Simulation summary

With PBEsol, we obtain for ScGaIn2O6 (P-6m2, no. 187) (1 + 1 superlattice) a formation energy of -2.20 eV/atom.
With PBEsol, we obtain for KLaHfSnO6 (P4/mmm, no. 123) (2 + 2 superlattice) (remark: doubtful) a hole mass (harmonic mean over directions) of 1.742 m_e.